{"formula": "O* on Ni-terminated delta-Ni2Si(100), axes b < a < c, pre-covered by 13.4 Si*/nm²", "case": "cell cross-section 1.05 nm^2", "xc": "optB88-vdW//rev-vdW-DF2", "remark": "the same calculation in rev-vdW-DF2 missed its lab check on clean surfaces", "reaction energy of formation from gaseous H2O and gaseous H2 [eV]": -1.70, "adsorption energy difference from the bare surface (positive if weaker) [eV]": -1.34}
{"formula": "reaction MoO2(acac)2* → MoO2(acac)* + acac* on Mo(110) precovered with 4.6 H per nm²", "case": "1.75 nm² cell, acac: acetylacetonate", "xc": "r²SCAN+rVV10//rev-vdW-DF2", "remark": "the same calculation in rev-vdW-DF2 missed its lab check on clean surfaces' barriers; the barrier may be too high, as the path starts above the reactants' lowest state; only an estimate, as no saddle converged; further bonds break past the saddle", "ETS − E(gas-phase reactant) [eV]": -5.51, "transition-state destabilization relative to the clean surface, both energies referenced to the gas (positive = less stable) [eV]": 1.07}
{"formula": "amorphous indium gallium oxide with an atomic In:Ga ratio of 1:5", "case": "O atom (bonded to 3 In at 2.07 to 2.09 Å), undefected host, quenched structure no. 3", "xc": "LAK on r²SCAN geometries", "remark": "such values missed their lab check; a learned potential made the glass", "¹⁷O QCC (C_Q) [MHz]": 4.01}
{"formula": "monoclinic ZrO2", "sg": "P2_1/c", "case": "vacancy on the O sublattice next to a Ca-for-Zr substitution, charge +1, spin 1/2, on the O site with 3 Zr at a mean 2.09 Å, about C1 symmetry, nucleus: Zr with 7 O at 2.03 to 2.27 Å, 2.15 Å from the atom with the most spin", "xc": "DD-PBE0 on HSE06 geometries", "remark": "this charge is never the stable one; the isotropic part is numerically unsure by about 3 MHz; the isotropic part lacks core polarization", "a_iso(⁹¹Zr) [MHz]": 9.66}
{"formula": "reaction Ni(CH2CHCH2)(Cp)* → Ni(CH2CHCH)(Cp)* + H* on Ni/Si-terminated NiSi(111) precovered with 3.5 CH3 per nm²", "case": "cell cross-section 1.16 nm^2", "xc": "optB88-vdW//rev-vdW-DF2", "remark": "the same calculation in rev-vdW-DF2 missed its lab check on clean surfaces' barriers; the layer rearranges into a higher form than its reference, and a lower one may exist; DFT didn't follow the whole path; it binds differently on the clean surface", "transition-state destabilization relative to the clean surface, both energies referenced to the gas (positive = less stable) [eV]": 0.25}
{"formula": "2H-MoS2 (P63/mmc) with a substitutional N_S density of 7.7×10²⁰ cm⁻³ (2.08% of the S sublattice)", "case": "non-SOC calculation, bulk layered phase, ordered array of charge-neutral dopants, undoped lattice constants from r2SCAN+rVV10", "xc": "TASK on r²SCAN+rVV10 geometries", "remark": "the same calculation in HSE06 missed its lab check", "hole optical effective mass (undoped host, same hole concentration, jellium background) [mₑ]": 0.824, "unscreened intraband plasma energy ħω_p of the undoped host cell charged with an equal number of holes in jellium [eV]": 1.13}
{"formula": "Cd at the [1-100](11-21) STGB in hcp Ti (tilt axis [1-100], boundary plane (11-21))", "case": "most compressed Ti substitutional site, solute coverage 1/0.74 nm⁻²", "xc": "r²SCAN", "remark": "this method missed its lab check", "E_seg vs. substitutional solute in bulk Ti (E_seg < 0: segregation favored) [eV]": 0.08}
{"formula": "TiO2:In,P (rutile, 1 In_Ti + 1 P_Ti in 16 f.u.)", "case": "lowest-energy configuration found, relaxed to zero stress, space group Cm, parent rutile axes with a ≤ b", "xc": "LDA", "remark": "the same calculation in r2SCAN+rVV10 missed its lab check; the cell is polar, so this may be a frozen ferroelectric's response; undoped rutile TiO2 comes out much too soft", "frequency of the soft mode polarized along a [cm-1]": 60, "frequency of the soft mode polarized along b [cm-1]": 60, "ω_soft (E ∥ c) [cm-1]": 137, "relative weight of the soft mode in the phonon part of the permittivity (E ∥ a)": 0.40, "relative weight of the soft mode in the phonon part of the permittivity (E ∥ b)": 0.40, "soft-mode dielectric strength normalised to the sum over all polar phonons (E ∥ c)": 0.16}
{"formula": "Ga vacancy near the interface of SiO2 on the polar faces of GaN", "case": "depth 3.3 Å in the GaN, Ga-polar (0001) face against SiO2, interface 1", "xc": "r²SCAN", "remark": "one site in one model; the same calculation in HSE06 missed its lab check", "ε(0/-1) − E_VBM, GaN [eV]": 0.60, "ε(-1/-2) − E_VBM, GaN [eV]": 1.16, "ε(-2/-3) − E_VBM, GaN [eV]": 1.68}
{"formula": "amorphous In-Ga-Zn oxide (In:Ga:Zn = 1:1:4)", "case": "O atom (bonded to 1 Ga and 3 Zn; 2.41 Å from the defect) at an O vacancy (charge 0; the missing O was bonded to 2 In and 2 Zn; nearest metals In at 1.5 Å, Zn at 1.8 Å, Zn at 2.2 Å, Ga at 3.0 Å and In at 3.1 Å)", "xc": "LAK on r²SCAN geometries", "remark": "such values missed their lab check; a learned potential made the glass", "¹⁷O QCC (C_Q) [MHz]": 3.45}
{"formula": "alpha-quartz SiO2", "sg": "P3221", "case": "Al on Si's site next to Sn on Si's site, charge +1, spin 1, about C1 symmetry, nucleus: Al with 4 O at 1.67 to 1.81 Å, part of the defect, 1.81 Å from the atom with the most spin", "xc": "DD-PBE0 on HSE06 geometries", "remark": "HSE06, which gave the structure, may spread the hole too far", "aluminum-27 nuclear quadrupole coupling eQV_zz/h [MHz]": -17.1, "net unpaired spin inside the atomic Voronoi polyhedron [electrons]": -0.015}
{"formula": "CH2CHCH2 on Ir(211) with 7.3 preadsorbed CO per nm²", "case": "cell cross-section 1.09 nm^2", "xc": "rev-vdW-DF2", "remark": "the layer rearranges into a higher form than its reference, and a lower one may exist; the layer has a lower arrangement that the search missed", "net Bader charge of the adsorbate [e]": 0.00, "Δφ on adsorption [eV]": -0.38, "harmonic ν_max of the adsorbate [cm-1]": 3164}
{"formula": "α-Al2O3", "sg": "R-3c", "case": "interstitial Ni, net spin 1 μB at charge +1 and 0 μB at charge 0", "xc": "HSE06", "remark": "one vibration describes it poorly; such barriers missed their lab check, and real ones can be far lower", "classical barrier to electron trapping by the defect in charge state +1, from configuration-coordinate curves [eV]": 0.01, "ΔEb for e⁻ capture (Marcus), initial charge state +1 [eV]": 0.01, "Marcus-theory energy barrier to hole capture, initial charge 0 [eV]": 1.87}
{"formula": "TiN(111) terminated by a full NH layer at the next N lattice sites", "case": "reaction N-H* + Ta(NMe2)5 → N-Ta(NMe2)4* + HNMe2 (first ligand exchange), periodic surface cell, 0.93 nm²", "xc": "r²SCAN+rVV10", "remark": "crowded by its periodic images", "ZPE correction to the activation barrier, relative to the adsorbed state [eV]": 0.03, "zero-point energy correction to the transition-state energy relative to the separated reactants [eV]": 0.02}
{"formula": "paraguanajuatite (Bi2Se3)", "case": "N in an interstitial position", "xc": "r²SCAN+rVV10 with HSE06 band edges", "remark": "a lower state may be missing; this method missed its lab check on levels", "ZPL of the conduction-band-to-defect transition (initial charge state +1) [eV]": 0.42, "reorganization energy for electron capture by the q = +1 defect [eV]": 0.48, "classical NMP barrier (e⁻ capture, initial charge state +1) [eV]": 0.00}
{"formula": "Ga7AlAs8", "sg": "F-43m", "case": "Ag on Al's site, an ordered alloy", "xc": "HSE06", "remark": "may be too deep", "ZPL of the conduction-band-to-defect transition (initial charge state -1) [eV]": 0.62, "reorganization energy for electron capture by the q = -1 defect [eV]": 0.10, "mean energy of the phonons coupled to electron capture by a center of charge -1 [meV]": 25, "lower-bound estimate of the Huang–Rhys parameter S for electron trapping in charge state -1": 3.9, "classical NMP barrier (e⁻ capture, initial charge state -1) [eV]": 0.69, "peak emission energy Eem for electron capture at charge -1 (if radiative) [eV]": 0.52}